First-principles data

| Compound | Space group | Functional | Result |
|---|---|---|---|
| La3Ni2Si4Zn2 | Immm | DFT (r2SCAN) | second-order elastic constant C11 191 GPa; second-order elastic constant C12 49.4 GPa; second-order elastic constant C13 60.7 GPa; second-order elastic constant C22 158 GPa; second-order elastic constant C23 65.2 GPa; second-order elastic constant C33 164 GPa |
| C4H14F4N2O2V | P-1 | r2SCAN+rVV10 | second-order elastic constant C24 3.5 GPa; second-order elastic constant C25 6.7 GPa; second-order elastic constant C26 11.2 GPa; second-order elastic constant C34 -0.2 GPa; second-order elastic constant C35 12.1 GPa; second-order elastic constant C36 -0.4 GPa |